Computed values

With r²SCAN, we obtain for Al diffusion along the coincidence interface of Ru(0001) with Si-terminated 3C-SiC(111) (coincidence-site match of 4:3 surface cells, θ = 30°, SiC strain 1.4%, 1.4%) (remark: this method missed its lab check; an idealized interface) a diffusion barrier of the Al_RuV_Ru pair along [21̄1̄0] of 1.91 eV and a diffusion barrier of the Al_RuV_Ru pair along [011̄0] of 1.91 eV.